DFT results

Task: estimate the ωB97M-V//r²SCAN+rVV10 result for the reaction Ru(chd)(CO)2* + H2 → Ru(chd)(CO)2(H2) (which leaves the surface) on amorphous HfO2 with 6.7 OH per nm² on which Ru(chd)(CO)3 has adsorbed as Ru(chd)(CO)2* with release of CO (1.19 nm² periodic slab model) (remark: not checked against measurements; one patch of a glass that a learned potential made).
Answer: Ea from the adsorbed state 0.55 eV, apparent barrier (transition state vs. separated reactants) 0.43 eV, ΔE_rxn (separated reactants → adsorbed products) -0.08 eV, reaction energy from the separated reactants to the separated products 0.87 eV and energy cost of desorbing the volatile by-product 0.94 eV

Q: What does transition-state theory on optB88-vdW//r²SCAN+rVV10 give for the reaction Ru(tmm)(CO)3 → Ru(tmm)(CO)2* + CO* (Ru(tmm)(CO)3 = tricarbonyl(trimethylenemethane)ruthenium) at a full inhibitor layer of diethyl disulfide (bound by Et2S2 → 2 C2H5S*; 2.8 per nm²) on bare TiN(100) surface (cell footprint 1.78 nm², gas pressure set to 10 Pa) (remark: not checked against measurements; its electronic state is in doubt; with estimated vibrations)?
A: The kB T² d ln k/dT for the reaction from the adsorbed state at 250 °C is 2.30 eV, the lg(k/s⁻¹) for the reaction starting from the adsorbed state, 250 °C is -10.8 and the log10(forward TOF / s⁻¹) at 250 °C, without the back reaction is -19.5.